Relaxed structures from a DFT study of these cases:
- solid Lu(diglyme)(hfac)3; molecular crystal, hypothetical packing copied from the Tb analogue
- gaseous Lu(diglyme)(hfac)3; hypothetical packing copied from the Tb analogue

They can include metastable forms, forms that only their symmetry keeps from distorting, and reference structures, such as a clean host or a free molecule. Many lattices were held, and may come from another functional.

The crystal (LuC21H17O9F18), relaxed in rev-vdW-DF2 with the lattice free:
{"group": "Pna2_1", "cell": {"a": 22.172, "b": 11.069, "c": 12.327}, "sites": [["C", "4a", 0.0066, 0.2668, 0.4872], ["C", "4a", 0.0097, 0.7572, 0.4033], ["C", "4a", 0.0099, 0.9777, 0.661], ["C", "4a", 0.0281, 0.3622, 0.5505], ["C", "4a", 0.053, 0.7152, 0.9258], ["C", "4a", 0.0676, 0.8239, 0.4397], ["C", "4a", 0.0841, 0.3537, 0.6025], ["C", "4a", 0.1025, 0.9952, 0.7569], ["C", "4a", 0.105, 0.4602, 0.6733], ["C", "4a", 0.1108, 0.4058, 0.2439], ["C", "4a", 0.1201, 0.7546, 0.4525], ["C", "4a", 0.1207, 0.274, 0.2805], ["C", "4a", 0.1236, 0.1835, 0.2009], ["C", "4a", 0.1393, 0.0662, 0.2325], ["C", "4a", 0.1523, 0.971, 0.1448], ["C", "4a", 0.1535, 0.083, 0.7712], ["C", "4a", 0.1733, 0.8094, 0.4886], ["C", "4a", 0.2283, 0.6344, 0.068], ["C", "4a", 0.2296, 0.7298, 0.5041], ["C", "4a", 0.2378, 0.6608, 0.8774], ["C", "4a", 0.2387, 0.1585, 0.672], ["F", "4a", 0.0047, 0.7594, 0.2926], ["F", "4a", 0.0086, 0.6396, 0.435], ["F", "4a", 0.0407, 0.1887, 0.9441], ["F", "4a", 0.0431, 0.7231, 0.8168], ["F", "4a", 0.0622, 0.4555, 0.2943], ["F", "4a", 0.0707, 0.561, 0.6599], ["F", "4a", 0.0802, 0.6075, 0.9457], ["F", "4a", 0.0937, 0.8035, 0.9513], ["F", "4a", 0.1023, 0.4179, 0.135], ["F", "4a", 0.103, 0.4288, 0.7804], ["F", "4a", 0.1208, 0.8675, 0.165], ["F", "4a", 0.1379, 0.0093, 0.0429], ["F", "4a", 0.16, 0.4743, 0.2711], ["F", "4a", 0.163, 0.4911, 0.6503], ["F", "4a", 0.2119, 0.9414, 0.1442], ["F", "4a", 0.2208, 0.2821, 0.9583], ["F", "4a", 0.2241, 0.6172, 0.4604], ["F", "4a", 0.2416, 0.7157, 0.6122], ["H", "4a", 0.0015, 0.4441, 0.5584], ["H", "4a", 0.0133, 0.8783, 0.6577], ["H", "4a", 0.0135, 0.9887, 0.0889], ["H", "4a", 0.0139, 0.9956, 0.2358], ["H", "4a", 0.0725, 0.9969, 0.8284], ["H", "4a", 0.118, 0.2058, 0.1156], ["H", "4a", 0.119, 0.6579, 0.4368], ["H", "4a", 0.1195, 0.9021, 0.7452], ["H", "4a", 0.1368, 0.1752, 0.788], ["H", "4a", 0.1833, 0.0536, 0.8379], ["H", "4a", 0.1887, 0.6945, 0.0615], ["H", "4a", 0.1995, 0.7238, 0.883], ["H", "4a", 0.2134, 0.5393, 0.0626], ["H", "4a", 0.2214, 0.5694, 0.8571], ["H", "4a", 0.2244, 0.2538, 0.6779], ["H", "4a", 0.2308, 0.1925, 0.3153], ["H", "4a", 0.2325, 0.6351, 0.2419], ["Lu", "4a", 0.1264, 0.0935, 0.5001], ["O", "4a", 0.0308, 0.1649, 0.4701], ["O", "4a", 0.0616, 0.9363, 0.4522], ["O", "4a", 0.0692, 0.0314, 0.6617], ["O", "4a", 0.1208, 0.2666, 0.6], ["O", "4a", 0.1278, 0.2612, 0.3814], ["O", "4a", 0.1468, 0.0275, 0.3281], ["O", "4a", 0.1814, 0.9185, 0.515], ["O", "4a", 0.1863, 0.0818, 0.6707], ["O", "4a", 0.2306, 0.1595, 0.4798]]}

A free molecule (21 C, 18 F, 17 H, 1 Lu and 9 O atoms), relaxed in rev-vdW-DF2:
66
pbc="F F F"
H -2.852 -3.433 1.346
H 0.448 -2.463 -3.997
H -2.301 3.519 2.398
H -0.663 3.227 -2.358
H 0.146 2.407 -3.75
H -1.123 1.553 -2.786
H 0.315 -2.054 2.628
H 1.904 -1.997 3.455
H 0.749 -0.617 3.624
H 1.468 3.451 -1.006
H 2.108 3.059 -2.64
H 3.594 -0.668 2.611
H 2.574 0.817 2.741
H 3.77 2.541 -0.825
H 3.293 1.074 -1.762
H 3.749 -0.373 0.144
H 4.337 1.102 1.006
F -1.762 -5.271 0.264
F 0.371 -4.984 0.71
F -0.404 -4.541 -1.3
F -4.174 0.017 1.969
F -3.077 -0.663 3.748
F -4.353 -2.068 2.639
F -2.796 -0.646 -3.819
F -2.91 -2.492 -2.629
F -1.848 -2.486 -4.553
F 3.618 -2.767 -2.053
F 2.775 -2.883 -4.077
F 3.716 -1.021 -3.385
F 0.186 1.857 4.582
F 1.187 3.56 3.619
F -0.889 3.754 4.311
F -4.08 3.762 0.82
F -4.144 2.076 -0.585
F -3.014 3.889 -1.099
O 0.017 -2.219 0.147
O -1.474 -0.396 1.452
O -1.051 -0.594 -1.677
O 1.738 -0.863 -1.371
O 0.364 1.598 1.805
O -1.451 1.654 -0.234
C -2.103 -2.674 1.144
C 0.411 -1.836 -3.112
C -1.68 2.835 1.827
C -0.927 -3 0.449
C -2.264 -1.372 1.624
C -0.824 -1.348 -2.669
C 1.597 -1.544 -2.425
C -0.462 2.389 2.348
C -2.065 2.441 0.539
O 0.71 1.713 -1.871
O 1.697 -0.801 1.763
O 2.446 1.25 0.135
C -0.691 -4.465 0.028
C -3.485 -1.03 2.498
C -2.099 -1.751 -3.435
C 2.927 -2.074 -2.997
C -0.006 2.904 3.725
C -3.345 3.044 -0.072
C -0.295 2.265 -2.749
C 1.13 -1.399 2.948
C 1.794 2.628 -1.672
C 2.864 -0.025 2.088
C 2.937 1.858 -1.071
C 3.456 0.468 0.798
Lu 0.217 0.111 0.046

A free molecule (21 C, 18 F, 17 H, 1 Lu and 9 O atoms), relaxed in rev-vdW-DF2:
66
pbc="F F F"
H -2.883 -3.392 1.413
H 0.499 -2.525 -3.959
H -2.298 3.541 2.363
H 0.147 2.35 -3.78
H -1.123 1.512 -2.804
H -0.661 3.192 -2.4
H 1.899 -1.967 3.469
H 0.732 -0.595 3.619
H 0.314 -2.044 2.635
H 1.468 3.435 -1.051
H 2.108 3.018 -2.68
H 3.585 -0.648 2.617
H 2.563 0.837 2.734
H 3.77 2.528 -0.856
H 3.293 1.047 -1.77
H 3.752 -0.369 0.151
H 4.331 1.114 1.005
F -1.809 -5.264 0.391
F 0.361 -4.973 0.574
F -0.654 -4.522 -1.323
F -4.163 0.072 1.987
F -3.049 -0.563 3.772
F -4.346 -1.992 2.718
F -2.94 -2.406 -2.662
F -1.793 -2.582 -4.528
F -2.663 -0.649 -3.955
F 3.607 -2.847 -1.95
F 2.84 -2.925 -4.006
F 3.785 -1.088 -3.254
F 0.216 1.904 4.552
F 1.183 3.615 3.57
F -0.89 3.783 4.279
F -4.078 3.774 0.792
F -4.163 2.053 -0.568
F -3.039 3.852 -1.144
O -0.016 -2.225 0.162
O -1.467 -0.372 1.466
O -1.032 -0.614 -1.693
O 1.747 -0.889 -1.334
O 0.367 1.619 1.781
O -1.458 1.648 -0.252
C -2.126 -2.645 1.193
C 0.449 -1.884 -3.083
C -1.678 2.853 1.798
C -0.967 -2.99 0.479
C -2.266 -1.335 1.66
C -0.791 -1.38 -2.671
C 1.624 -1.587 -2.38
C -0.458 2.414 2.319
C -2.069 2.442 0.516
O 0.71 1.684 -1.89
O 1.69 -0.789 1.764
O 2.445 1.252 0.123
C -0.776 -4.454 0.032
C -3.474 -0.963 2.538
C -2.051 -1.766 -3.47
C 2.964 -2.132 -2.911
C 0.001 2.943 3.69
C -3.357 3.033 -0.092
C -0.294 2.224 -2.777
C 1.123 -1.38 2.952
C 1.794 2.602 -1.705
C 2.856 -0.009 2.088
C 2.937 1.841 -1.092
C 3.453 0.476 0.796
Lu 0.215 0.11 0.042
